YS$_2$ (P2$_1$/c, monoclinic) / r2SCAN / bulk modulus: 85 GPa